Task: estimate the PBE0-D3(BJ)//ωB97X-D3(BJ) result for the gas-phase dissociative ionization e⁻ + Hf(NHMe)(NMe2)3 → Hf(NMe2)3 + NHMe⁺ (rearranged) + 2 e⁻ (remark: not checked against measurements).
Answer: thermochemical threshold at 0 K 10.25 eV